Calculated properties

monoclinic Zn$_2$HgCs$_2$GeTe$_6$ (space group C2/c)
functional: DFT (r2SCAN)
density: 5.25 g/cm³
energy above competing phases: 3 meV/atom
cohesive energy: 2.49 eV/atom

trigonal ErSiS (space group P3m1)
functional: DFT (r2SCAN)
density: 6.21 g/cm³
energy above competing phases: 106 meV/atom
states at Fermi level: 0.30 per eV per atom

CuAgP4 (space group Pc)
functional: DFT (r2SCAN)
density: 4.63 g/cm³
energy above competing phases: 46 meV/atom
cohesive energy: 3.46 eV/atom

tetragonal Co$_{16}$Zr$_3$Lu$_5$ (space group P$\bar{4}$m2)
functional: DFT (r2SCAN)
density: 10.05 g/cm³
energy above competing phases: 14 meV/atom
cohesive energy: 4.97 eV/atom
states at Fermi level: 0.75 per eV per atom

monoclinic HfCuO$_3$ (space group P2$_1$/c)
functional: r²SCAN+U
density: 8.85 g/cm³
energy above competing phases: 122 meV/atom

Nd2CoGe2 (space group C2/m)
functional: DFT (r2SCAN)
density: 7.47 g/cm³
energy above competing phases: 54 meV/atom
states at Fermi level: 0.51 per eV per atom

rhombohedral PtO$_2$ (space group R$\bar{3}$m)
functional: optB86b-vdW
density: 10.29 g/cm³
measured: PtO2 (P-3m1): density 10.2 g/cm³

K3Fe2Sc(SeO3)6 (space group P-31m)
functional: DFT (r2SCAN)
density: 3.12 g/cm³
energy above competing phases: 47 meV/atom
cohesive energy: 4.19 eV/atom

TiSnF6 (space group C2)
functional: DFT (r2SCAN)
density: 3.94 g/cm³
cohesive energy: 4.85 eV/atom

tetragonal OsNb$_4$Ge$_3$ (space group I4/mcm)
functional: DFT (r2SCAN)
density: 10.07 g/cm³
cohesive energy: 6.07 eV/atom
states at Fermi level: 0.647 per eV per atom

AgSbS2 (space group R-3)
functional: r²SCAN+rVV10
density: 5.37 g/cm³
energy above competing phases: 19 meV/atom
cohesive energy: 3.27 eV/atom
measured: AgSbS2 (miargyrite, C2/c): density 5.26 g/cm³

NaTmO2 (space group R-3m)
functional: DFT (r2SCAN)
density: 7.07 g/cm³
energy above competing phases: -132 meV/atom

tetragonal ZnPd$_4$IrGe (space group P4/mmm)
functional: DFT (r2SCAN)
density: 11.71 g/cm³
energy above competing phases: 242 meV/atom
cohesive energy: 4.30 eV/atom
states at Fermi level: 0.69 per eV per atom

tetragonal MoBaO$_2$F (space group P4/mmm)
functional: r²SCAN+U
density: 6.45 g/cm³
energy above competing phases: 179 meV/atom

triclinic La$_3$CBr$_6$ (space group P$\bar{1}$)
functional: DFT (r2SCAN)
density: 4.37 g/cm³
energy above competing phases: 44 meV/atom
cohesive energy: 4.70 eV/atom

cubic AgLi$_2$Sb (space group F$\bar{4}$3m)
functional: DFT (r2SCAN)
density: 5.59 g/cm³
energy above competing phases: -6 meV/atom
cohesive energy: 2.65 eV/atom

trigonal ZrHfO$_2$ (space group P321)
functional: DFT (r2SCAN)
density: 9.90 g/cm³
energy above competing phases: 42 meV/atom
cohesive energy: 7.28 eV/atom
states at Fermi level: 0.02 per eV per atom

tetragonal HfTe (space group P4/nmm)
functional: r²SCAN+D4
density: 10.08 g/cm³
energy above competing phases: 19 meV/atom
states at Fermi level: 0.54 per eV per atom

BiNiO3 (space group P21/m)
functional: r²SCAN+U
density: 9.06 g/cm³
energy above competing phases: 33 meV/atom

monoclinic Al$_{22}$Mn$_3$C$_{14}$ (space group P2/c)
functional: DFT (r2SCAN)
density: 3.29 g/cm³
energy above competing phases: 44 meV/atom
cohesive energy: 5.20 eV/atom
states at Fermi level: 0.10 per eV per atom

BaSrScGaO5 (space group Cc)
functional: DFT (r2SCAN)
density: 5.25 g/cm³
energy above competing phases: 9 meV/atom
cohesive energy: 5.82 eV/atom

trigonal Hf$_4$C$_2$NCl$_2$ (space group P$\bar{3}$m1)
functional: r²SCAN+D4
density: 10.03 g/cm³
energy above competing phases: 40 meV/atom
states at Fermi level: 0.27 per eV per atom

monoclinic TlSbO$_2$ (space group Cc)
functional: DFT (r2SCAN)
density: 6.95 g/cm³
energy above competing phases: 32 meV/atom
cohesive energy: 3.75 eV/atom

rhombohedral BeSi$_2$C$_2$ (space group R3m)
functional: DFT (r2SCAN)
density: 2.55 g/cm³
energy above competing phases: 343 meV/atom
cohesive energy: 5.60 eV/atom